Computed values

r²SCANh run on Br [Cmce] finished: calculated band gap = 2.4 eV